Relaxed structures from a DFT study of atomic Al adsorbed on Al-terminated γ-TiAl(110) precovered with 15.3 Al per nm²

They can include metastable forms and reference structures, such as a clean host or a free molecule. Learned potentials proposed many of the starting structures, and made any amorphous part.

A slab (Al70Ti36), relaxed in rev-vdW-DF2 with the first 48 atoms held:
106
Lattice="12.1905 0 0 -4.0635 11.2331 0 0 0 25" pbc="T T F"
Al 0 1.404 6
Al 4.064 1.404 6
Al 8.127 1.404 6
Al 0 4.212 6
Al 4.064 4.212 6
Al 8.127 4.212 6
Al 0 7.021 6
Al 4.064 7.021 6
Al 8.127 7.021 6
Al 0 9.829 6
Al 4.064 9.829 6
Al 8.127 9.829 6
Ti 2.032 0 7.404
Ti 6.095 0 7.404
Ti 10.159 0 7.404
Ti 2.032 2.808 7.404
Ti 6.095 2.808 7.404
Ti 10.159 2.808 7.404
Ti -2.032 5.617 7.404
Ti 2.032 5.617 7.404
Ti 6.095 5.617 7.404
Ti -2.032 8.425 7.404
Ti 2.032 8.425 7.404
Ti 6.095 8.425 7.404
Al 0 1.404 8.808
Al 4.064 1.404 8.808
Al 8.127 1.404 8.808
Al 0 4.212 8.808
Al 4.064 4.212 8.808
Al 8.127 4.212 8.808
Al 0 7.021 8.808
Al 4.064 7.021 8.808
Al 8.127 7.021 8.808
Al 0 9.829 8.808
Al 4.064 9.829 8.808
Al 8.127 9.829 8.808
Ti 2.032 0 10.212
Ti 6.095 0 10.212
Ti 10.159 0 10.212
Ti 2.032 2.808 10.212
Ti 6.095 2.808 10.212
Ti 10.159 2.808 10.212
Ti -2.032 5.617 10.212
Ti 2.032 5.617 10.212
Ti 6.095 5.617 10.212
Ti -2.032 8.425 10.212
Ti 2.032 8.425 10.212
Ti 6.095 8.425 10.212
Al -0.004 1.407 11.619
Al 4.068 1.402 11.621
Al 8.127 1.399 11.628
Al -0.005 4.215 11.621
Al 4.068 4.21 11.619
Al 8.127 4.217 11.628
Al -0.004 7.016 11.619
Al 4.064 7.009 11.614
Al 8.131 7.021 11.613
Al 0.004 9.834 11.619
Al 4.06 9.829 11.613
Al 8.126 9.841 11.614
Ti 2.029 0.01 13.017
Ti 10.138 0.005 13.045
Ti 2.032 2.808 12.985
Ti 6.105 2.804 13.003
Ti 10.149 2.812 13.003
Ti 2.035 5.607 13.018
Ti 6.117 5.611 13.045
Ti 10.139 5.618 13.032
Ti -2.028 8.444 12.985
Ti 2.028 8.405 12.985
Ti 6.095 8.425 12.956
Ti 2.051 11.231 13.033
Al -0.005 1.422 14.402
Al 4.066 1.406 14.398
Al -0.002 4.21 14.398
Al 4.068 4.194 14.402
Al -0.028 7.001 14.416
Al 4.081 6.987 14.396
Al 8.14 7.045 14.381
Al 0.028 9.849 14.416
Al 4.051 9.805 14.381
Al 8.11 9.863 14.396
Al 8.124 1.407 14.454
Al 8.13 4.209 14.454
Al 6.095 8.425 15.725
Al 2.032 2.808 15.832
Al 6.06 2.786 15.829
Al 10.194 2.83 15.829
Al 2.013 8.357 15.791
Al -2.013 8.493 15.791
Al 2.035 0.054 15.861
Al 10.105 0.056 15.926
Al 2.029 5.563 15.861
Al 6.149 5.561 15.926
Al 10.118 5.62 15.916
Al 2.072 11.23 15.916
Al 8.111 7.237 17.246
Al 4.08 9.613 17.246
Al 4.075 1.394 17.322
Al -0.014 1.454 17.308
Al -0.012 4.223 17.322
Al 4.078 4.163 17.308
Al 4.069 6.929 17.319
Al 0.006 7.03 17.328
Al -0.006 9.82 17.328
Al 8.121 9.921 17.319

A slab (Al70Ti36), relaxed in rev-vdW-DF2 with the first 48 atoms held:
106
Lattice="12.1905 0 0 -4.0635 11.2331 0 0 0 25" pbc="T T F"
Al 0 1.404 6
Al 4.064 1.404 6
Al 8.127 1.404 6
Al 0 4.212 6
Al 4.064 4.212 6
Al 8.127 4.212 6
Al 0 7.021 6
Al 4.064 7.021 6
Al 8.127 7.021 6
Al 0 9.829 6
Al 4.064 9.829 6
Al 8.127 9.829 6
Ti 2.032 0 7.404
Ti 6.095 0 7.404
Ti 10.159 0 7.404
Ti 2.032 2.808 7.404
Ti 6.095 2.808 7.404
Ti 10.159 2.808 7.404
Ti -2.032 5.617 7.404
Ti 2.032 5.617 7.404
Ti 6.095 5.617 7.404
Ti -2.032 8.425 7.404
Ti 2.032 8.425 7.404
Ti 6.095 8.425 7.404
Al 0 1.404 8.808
Al 4.064 1.404 8.808
Al 8.127 1.404 8.808
Al 0 4.212 8.808
Al 4.064 4.212 8.808
Al 8.127 4.212 8.808
Al 0 7.021 8.808
Al 4.064 7.021 8.808
Al 8.127 7.021 8.808
Al 0 9.829 8.808
Al 4.064 9.829 8.808
Al 8.127 9.829 8.808
Ti 2.032 0 10.212
Ti 6.095 0 10.212
Ti 10.159 0 10.212
Ti 2.032 2.808 10.212
Ti 6.095 2.808 10.212
Ti 10.159 2.808 10.212
Ti -2.032 5.617 10.212
Ti 2.032 5.617 10.212
Ti 6.095 5.617 10.212
Ti -2.032 8.425 10.212
Ti 2.032 8.425 10.212
Ti 6.095 8.425 10.212
Al -0.013 1.409 11.616
Al 4.08 1.399 11.618
Al 8.124 1.393 11.642
Al -0.01 4.216 11.607
Al 4.075 4.209 11.603
Al 8.124 4.209 11.62
Al -0.006 7.021 11.609
Al 4.072 7.018 11.608
Al 8.124 7.026 11.615
Al 0.005 9.831 11.624
Al 4.067 9.828 11.634
Al 8.119 9.84 11.62
Ti 2.032 0.023 12.977
Ti 2.04 2.821 12.956
Ti 6.11 2.802 13.016
Ti 10.136 2.819 13.019
Ti 2.039 5.611 12.982
Ti 6.107 5.608 13.008
Ti 10.135 5.626 13.006
Ti -2.049 8.435 13.003
Ti 2.03 8.403 12.982
Ti 6.122 8.412 13.017
Ti 10.147 0.013 13.066
Ti 2.042 11.221 13.079
Al -0.003 1.425 14.373
Al 4.065 1.412 14.386
Al -0.004 4.217 14.368
Al 4.066 4.204 14.374
Al -0.001 6.99 14.366
Al 4.076 6.994 14.369
Al 8.119 6.992 14.413
Al 0.007 9.819 14.419
Al 4.082 9.783 14.404
Al 8.105 9.852 14.389
Al 8.117 1.384 14.48
Al 8.119 4.197 14.462
Al -2.036 11.212 15.681
Al 10.179 2.76 15.841
Al 2.024 2.877 15.753
Al 6.07 5.529 15.836
Al 10.168 5.482 15.839
Al 2.035 5.62 15.816
Al -2.049 8.23 15.811
Al 2.032 8.362 15.787
Al 6.067 2.789 15.852
Al 6.135 8.286 15.86
Al 1.994 11.224 15.984
Al 6.103 11.211 15.955
Al 4.071 9.628 17.245
Al 8.199 9.733 17.219
Al 0.066 1.485 17.264
Al 3.964 1.509 17.301
Al 0.014 4.202 17.282
Al 4.042 4.226 17.291
Al -0.017 6.931 17.279
Al 4.086 6.941 17.307
Al -0.091 9.65 17.311
Al -2.059 11.171 18.41

A slab (Al70Ti36), relaxed in rev-vdW-DF2 with the first 48 atoms held:
106
Lattice="12.1905 0 0 -4.0635 11.2331 0 0 0 25" pbc="T T F"
Al 0 1.404 6
Al 4.064 1.404 6
Al 8.127 1.404 6
Al 0 4.212 6
Al 4.064 4.212 6
Al 8.127 4.212 6
Al 0 7.021 6
Al 4.064 7.021 6
Al 8.127 7.021 6
Al 0 9.829 6
Al 4.064 9.829 6
Al 8.127 9.829 6
Ti 2.032 0 7.404
Ti 6.095 0 7.404
Ti 10.159 0 7.404
Ti 2.032 2.808 7.404
Ti 6.095 2.808 7.404
Ti 10.159 2.808 7.404
Ti -2.032 5.617 7.404
Ti 2.032 5.617 7.404
Ti 6.095 5.617 7.404
Ti -2.032 8.425 7.404
Ti 2.032 8.425 7.404
Ti 6.095 8.425 7.404
Al 0 1.404 8.808
Al 4.064 1.404 8.808
Al 8.127 1.404 8.808
Al 0 4.212 8.808
Al 4.064 4.212 8.808
Al 8.127 4.212 8.808
Al 0 7.021 8.808
Al 4.064 7.021 8.808
Al 8.127 7.021 8.808
Al 0 9.829 8.808
Al 4.064 9.829 8.808
Al 8.127 9.829 8.808
Ti 2.032 0 10.212
Ti 6.095 0 10.212
Ti 10.159 0 10.212
Ti 2.032 2.808 10.212
Ti 6.095 2.808 10.212
Ti 10.159 2.808 10.212
Ti -2.032 5.617 10.212
Ti 2.032 5.617 10.212
Ti 6.095 5.617 10.212
Ti -2.032 8.425 10.212
Ti 2.032 8.425 10.212
Ti 6.095 8.425 10.212
Al 0 1.407 11.617
Al 4.068 1.4 11.622
Al 8.118 1.398 11.62
Al -0.002 4.213 11.611
Al 4.067 4.21 11.615
Al 8.122 4.214 11.615
Al 0 7.023 11.616
Al 4.066 7.02 11.617
Al 8.129 7.024 11.62
Al 0.003 9.828 11.631
Al 4.062 9.819 11.622
Al 8.128 9.834 11.62
Ti 2.031 0.014 13.021
Ti 10.144 0.007 12.983
Ti 2.034 2.809 12.998
Ti 6.104 2.806 13.002
Ti 10.133 2.82 12.988
Ti 2.033 5.606 12.982
Ti 6.109 5.615 13.012
Ti 10.147 5.614 13.004
Ti -2.036 8.425 13.016
Ti 2.032 8.412 13.019
Ti 6.109 8.416 13.025
Ti 2.044 11.222 13.031
Al -0.01 1.431 14.376
Al 4.068 1.407 14.401
Al 8.113 1.403 14.425
Al 0.012 4.221 14.38
Al 4.052 4.192 14.389
Al 0.011 7.001 14.384
Al 4.056 6.98 14.388
Al 8.145 7.011 14.433
Al 4.077 9.796 14.419
Al 8.14 9.842 14.373
Al 8.114 4.209 14.457
Al 0.001 9.831 14.456
Al 6.107 11.231 15.697
Al 6.068 2.749 15.845
Al 10.165 2.876 15.798
Al 6.058 5.503 15.834
Al -1.994 5.613 15.844
Al 2.034 5.587 15.825
Al 1.979 0.039 15.862
Al 2.017 2.823 15.85
Al 6.108 8.263 15.853
Al -2 8.368 15.852
Al 2.035 8.358 15.853
Al 2.083 11.213 15.909
Al 8.188 9.687 17.191
Al 4.07 1.381 17.313
Al -0.153 1.496 17.297
Al -0.004 4.239 17.302
Al 4.053 4.161 17.313
Al 4.086 6.905 17.299
Al 0.007 7.012 17.317
Al 4.133 9.629 17.324
Al 0.007 9.816 17.341
Al 6.21 10.923 18.385
